1. orthorhombic YGe (space group Cmcm, no. 63), on the lattice of ScGe: DFT-PBE (remark: doubtful) mean Fermi velocity ⟨v_F⟩ 4.732 10⁵ m/s